Simulation summary

tetragonal NiBi4 (space group P4/nbm) | r²SCAN+rVV10 | magnitude of CQ(Bi) 135 MHz | highest Bi NQR frequency 20.9 MHz
tetragonal KGdSe4 (space group P4/nbm) | r²SCAN+rVV10 | maximum integrated spin magnetization within an atomic sphere 7.02 μ_B
tetragonal NbVPt2 (space group P4/mmm) | DFT-r2SCAN | unscreened intraband plasma energy 5.90 eV | minimum Drude plasma frequency over polarization directions 5.74 eV | energy of the lowest-lying plasmon 13.20 eV | −ε′/ε″ (633 nm) 0.14 | opaque-surface solar absorptance α_sol 37 % | T_lum (film thickness 10 nm) 15 %
tetragonal Mg4HfIn5 (space group P4/mmm) | DFT-r2SCAN | Hf-5d N(EF) per eV per Hf atom 1.03 | In-5s N(EF) per eV per In atom 0.085 | In-5p N(EF) per eV per In atom 0.38